Relaxed structures from a DFT study of Al(CH3)2 adsorbed on Al-terminated RuAl(100) precovered with 2.5 (EtCp) per nm²

They can include metastable forms and reference structures, such as a clean host or a free molecule. Learned potentials proposed many of the starting structures, and made any amorphous part.

A slab (Al73C30H42Ru54), relaxed in rev-vdW-DF2 with the first 72 atoms held:
199
Lattice="12.6974 0 0 0 12.6974 0 0 0 27.5" pbc="T T F"
Al 0 0 6
Al 4.233 0 6
Al 8.465 0 6
Al 2.116 2.116 6
Al 6.349 2.116 6
Al 10.581 2.116 6
Al 0 4.233 6
Al 4.233 4.233 6
Al 8.465 4.233 6
Al 2.116 6.349 6
Al 6.349 6.349 6
Al 10.581 6.349 6
Al 0 8.465 6
Al 4.233 8.465 6
Al 8.465 8.465 6
Al 2.116 10.581 6
Al 6.349 10.581 6
Al 10.581 10.581 6
Ru 2.116 0 7.496
Ru 6.349 0 7.496
Ru 10.581 0 7.496
Ru 0 2.116 7.496
Ru 4.233 2.116 7.496
Ru 8.465 2.116 7.496
Ru 2.116 4.233 7.496
Ru 6.349 4.233 7.496
Ru 10.581 4.233 7.496
Ru 0 6.349 7.496
Ru 4.233 6.349 7.496
Ru 8.465 6.349 7.496
Ru 2.116 8.465 7.496
Ru 6.349 8.465 7.496
Ru 10.581 8.465 7.496
Ru 0 10.581 7.496
Ru 4.233 10.581 7.496
Ru 8.465 10.581 7.496
Al 0 0 8.993
Al 4.233 0 8.993
Al 8.465 0 8.993
Al 2.116 2.116 8.993
Al 6.349 2.116 8.993
Al 10.581 2.116 8.993
Al 0 4.233 8.993
Al 4.233 4.233 8.993
Al 8.465 4.233 8.993
Al 2.116 6.349 8.993
Al 6.349 6.349 8.993
Al 10.581 6.349 8.993
Al 0 8.465 8.993
Al 4.233 8.465 8.993
Al 8.465 8.465 8.993
Al 2.116 10.581 8.993
Al 6.349 10.581 8.993
Al 10.581 10.581 8.993
Ru 2.116 0 10.489
Ru 6.349 0 10.489
Ru 10.581 0 10.489
Ru 0 2.116 10.489
Ru 4.233 2.116 10.489
Ru 8.465 2.116 10.489
Ru 2.116 4.233 10.489
Ru 6.349 4.233 10.489
Ru 10.581 4.233 10.489
Ru 0 6.349 10.489
Ru 4.233 6.349 10.489
Ru 8.465 6.349 10.489
Ru 2.116 8.465 10.489
Ru 6.349 8.465 10.489
Ru 10.581 8.465 10.489
Ru 0 10.581 10.489
Ru 4.233 10.581 10.489
Ru 8.465 10.581 10.489
Al 10.573 10.53 11.94
Al 0.032 0.009 11.952
Al 8.422 0.003 11.967
Al 2.118 2.125 11.962
Al 6.353 2.103 11.963
Al 10.572 2.162 11.981
Al 4.219 4.243 11.96
Al 8.492 4.242 11.979
Al 12.685 4.242 11.992
Al 2.118 6.329 11.965
Al 10.589 6.327 11.988
Al 6.343 6.357 11.964
Al 4.254 8.458 11.968
Al 8.46 8.478 11.991
Al 12.675 8.456 11.957
Al 2.124 10.596 11.952
Al 6.354 10.587 11.98
Al 4.238 12.686 11.972
Ru 10.575 12.655 13.35
Ru 2.123 8.457 13.432
Ru 0.016 2.124 13.479
Ru 4.245 2.125 13.462
Ru 8.432 2.115 13.51
Ru 6.326 4.227 13.48
Ru 0.019 6.337 13.531
Ru 8.468 6.375 13.512
Ru 6.344 8.461 13.541
Ru 4.233 10.579 13.536
Ru 8.485 10.6 13.541
Ru 12.686 10.601 13.494
Ru 6.378 0.018 13.586
Ru 2.142 4.272 13.582
Ru 4.219 6.326 13.553
Ru 10.563 8.487 13.556
Ru 2.09 12.681 13.555
Ru 10.591 4.178 13.833
Al 0.038 8.486 14.746
Al 4.223 0.036 14.769
Al 10.588 1.866 14.793
Al 2.143 2.115 14.755
Al 8.361 4.243 14.771
Al 6.352 6.349 14.78
Al 10.593 6.412 14.776
Al 4.186 8.452 14.836
Al 2.094 10.523 14.781
Al 6.366 10.571 14.794
Al 10.598 10.638 14.843
Al 8.548 0.038 14.943
Al 12.628 0.024 14.897
Al 6.292 2.138 14.926
Al 0.098 4.22 14.886
Al 4.257 4.172 14.903
Al 2.11 6.45 14.93
Al 8.423 8.501 14.989
Al 10.678 3.655 16.531
C 11.895 0.311 16.838
C 9.404 0.452 16.888
C 10.697 1.34 16.865
H 0.785 4.284 16.958
C 4.878 3.651 17.139
C 8.414 8.634 17.112
C 5.859 2.569 17.159
H 5.141 4.707 17.225
C 2.131 7.089 17.228
C 3.393 7.785 17.219
H 9.455 8.982 17.155
C 11.243 11.723 17.198
H 6.593 12.538 17.24
H 11.951 6.989 17.271
H 4.374 7.315 17.261
C 3.135 9.162 17.346
C 9.878 11.833 17.299
H 0.865 1.584 17.366
H 6.921 2.738 17.352
C 12.47 4.149 17.388
C 1.105 8.076 17.441
H 3.884 9.95 17.399
H 7.268 10.575 17.403
H 8.579 0.87 17.483
C 3.635 3.093 17.512
H 8.291 4.425 17.513
H 2.027 6.043 17.532
C 1.729 9.341 17.456
H 11.807 10.834 17.493
C 5.171 1.393 17.587
H 2.705 3.647 17.633
H 8.76 6.469 17.599
H 11.756 8.701 17.632
C 7.331 9.499 17.564
H 9.225 11.029 17.633
H 1.162 12.571 17.6
C 0.391 0.656 17.738
C 3.807 1.708 17.73
C 8.107 7.334 17.674
H 1.224 10.288 17.651
H 10.742 1.845 17.853
C 9.254 4.035 17.883
H 12.26 5.087 17.923
C 12.381 7.82 17.859
H 5.055 11.976 17.911
C 5.803 0.091 17.969
H 3.031 1.001 18.018
H 12.608 3.357 18.142
C 6.424 8.741 18.278
H 9.025 3.108 18.437
C 6.899 7.385 18.356
H 9.615 4.771 18.623
H 5.5 9.101 18.728
H 6.679 5.32 18.896
H 5.189 6.263 19.047
C 0.093 0.785 19.237
C 6.283 6.303 19.197
C 6.401 0.127 19.385
C 12.257 7.502 19.358
H 7.165 0.915 19.468
H 12.049 1.571 19.45
H 0.152 6.614 19.624
H 11.206 7.316 19.629
H 6.872 11.861 19.634
H 12.386 12.54 19.638
H 1.006 1.034 19.8
H 12.627 8.344 19.962
H 5.621 0.337 20.131
C 6.559 6.517 20.693
H 7.641 6.512 20.89
H 6.162 7.486 21.031
H 6.093 5.725 21.298

A slab (Al72C28H36Ru54), relaxed in rev-vdW-DF2 with the first 72 atoms held:
190
Lattice="12.6974 0 0 0 12.6974 0 0 0 27.5" pbc="T T F"
Al 0 0 6
Al 4.233 0 6
Al 8.465 0 6
Al 2.116 2.116 6
Al 6.349 2.116 6
Al 10.581 2.116 6
Al 0 4.233 6
Al 4.233 4.233 6
Al 8.465 4.233 6
Al 2.116 6.349 6
Al 6.349 6.349 6
Al 10.581 6.349 6
Al 0 8.465 6
Al 4.233 8.465 6
Al 8.465 8.465 6
Al 2.116 10.581 6
Al 6.349 10.581 6
Al 10.581 10.581 6
Ru 2.116 0 7.496
Ru 6.349 0 7.496
Ru 10.581 0 7.496
Ru 0 2.116 7.496
Ru 4.233 2.116 7.496
Ru 8.465 2.116 7.496
Ru 2.116 4.233 7.496
Ru 6.349 4.233 7.496
Ru 10.581 4.233 7.496
Ru 0 6.349 7.496
Ru 4.233 6.349 7.496
Ru 8.465 6.349 7.496
Ru 2.116 8.465 7.496
Ru 6.349 8.465 7.496
Ru 10.581 8.465 7.496
Ru 0 10.581 7.496
Ru 4.233 10.581 7.496
Ru 8.465 10.581 7.496
Al 0 0 8.993
Al 4.233 0 8.993
Al 8.465 0 8.993
Al 2.116 2.116 8.993
Al 6.349 2.116 8.993
Al 10.581 2.116 8.993
Al 0 4.233 8.993
Al 4.233 4.233 8.993
Al 8.465 4.233 8.993
Al 2.116 6.349 8.993
Al 6.349 6.349 8.993
Al 10.581 6.349 8.993
Al 0 8.465 8.993
Al 4.233 8.465 8.993
Al 8.465 8.465 8.993
Al 2.116 10.581 8.993
Al 6.349 10.581 8.993
Al 10.581 10.581 8.993
Ru 2.116 0 10.489
Ru 6.349 0 10.489
Ru 10.581 0 10.489
Ru 0 2.116 10.489
Ru 4.233 2.116 10.489
Ru 8.465 2.116 10.489
Ru 2.116 4.233 10.489
Ru 6.349 4.233 10.489
Ru 10.581 4.233 10.489
Ru 0 6.349 10.489
Ru 4.233 6.349 10.489
Ru 8.465 6.349 10.489
Ru 2.116 8.465 10.489
Ru 6.349 8.465 10.489
Ru 10.581 8.465 10.489
Ru 0 10.581 10.489
Ru 4.233 10.581 10.489
Ru 8.465 10.581 10.489
Al 0.024 0.003 11.963
Al 8.44 0.004 11.978
Al 2.099 2.123 11.968
Al 6.359 2.109 11.973
Al 10.571 2.139 11.967
Al 0.009 4.226 11.969
Al 4.227 4.247 11.967
Al 8.465 4.226 11.963
Al 2.13 6.333 11.967
Al 6.335 6.346 11.965
Al 10.588 6.361 11.967
Al 4.239 8.455 11.966
Al 8.478 8.466 11.976
Al 12.674 8.463 11.969
Al 2.122 10.587 11.958
Al 6.348 10.592 11.972
Al 10.58 10.559 11.966
Al 4.239 12.686 11.968
Ru 10.586 0.006 13.399
Ru 4.24 2.121 13.457
Ru 8.44 2.094 13.547
Ru 12.677 2.083 13.546
Ru 6.34 4.232 13.511
Ru 10.581 4.215 13.522
Ru 0.024 6.368 13.514
Ru 8.463 6.368 13.502
Ru 2.098 8.444 13.465
Ru 6.37 8.46 13.504
Ru 4.238 10.587 13.543
Ru 8.49 10.583 13.496
Ru 12.675 10.584 13.49
Ru 2.09 12.685 13.547
Ru 6.38 0.006 13.58
Ru 2.134 4.264 13.565
Ru 4.222 6.319 13.592
Ru 10.577 8.505 13.581
Al 0.004 4.225 14.745
Al 8.454 4.233 14.749
Al 10.588 6.357 14.73
Al 4.224 0.041 14.774
Al 2.139 2.118 14.758
Al 6.365 6.369 14.809
Al 4.23 8.464 14.751
Al 2.088 10.532 14.761
Al 6.391 10.551 14.802
Al 6.292 2.124 14.927
Al 10.548 2.062 14.889
Al 4.254 4.157 14.891
Al 2.106 6.415 14.938
Al 0.009 8.501 14.894
Al 8.453 8.489 14.961
Al 10.579 10.656 14.982
Al 8.538 12.672 14.979
Al 12.64 12.65 14.955
C 10.592 11.574 16.834
C 9.424 12.638 16.855
C 11.887 12.424 16.958
C 10.123 1.249 17.117
C 8.402 8.501 17.114
H 0.623 2.164 17.24
C 5.795 2.432 17.176
C 4.88 3.561 17.155
H 5.196 4.601 17.208
H 12.472 5.273 17.244
H 11.235 6.545 17.229
H 9.486 8.61 17.235
H 6.36 12.342 17.213
C 11.484 1.067 17.327
C 1.961 7.018 17.319
C 0.352 8.664 17.265
C 1.648 9.294 17.336
H 7.772 10.65 17.328
H 6.862 2.534 17.404
C 3.591 3.073 17.45
C 0.555 7.263 17.361
C 2.616 8.296 17.377
H 3.693 8.456 17.434
C 7.504 9.598 17.413
H 1.825 10.371 17.409
C 5.025 1.281 17.543
H 9.599 2.15 17.458
H 2.684 3.674 17.528
H 12.097 9.168 17.45
H 0.022 11.99 17.532
C 3.676 1.67 17.639
H 2.419 6.067 17.605
H 8.139 6.305 17.585
C 7.707 7.308 17.556
C 12.204 6.252 17.686
H 10.495 10.888 17.698
H 8.697 12.435 17.663
H 11.931 3.098 17.825
H 2.847 1.004 17.884
C 12.415 2.106 17.874
C 6.317 9.078 17.917
H 4.784 11.879 17.874
C 5.58 12.643 17.933
H 4.611 6.508 18.001
C 6.443 7.653 18.03
H 5.449 9.664 18.219
C 5.458 6.721 18.677
H 5.957 5.754 18.852
C 12.002 6.085 19.199
C 0.132 1.805 19.322
C 6.176 12.657 19.35
H 6.997 0.689 19.419
H 0.64 0.832 19.396
H 11.228 5.33 19.406
H 6.575 11.666 19.614
H 0.822 2.577 19.697
H 0.239 5.765 19.684
H 11.69 7.034 19.658
H 4.339 8.181 19.865
H 11.951 1.776 19.983
C 4.902 7.247 20.005
H 5.413 0.239 20.092
H 4.219 6.513 20.459
H 5.718 7.448 20.715
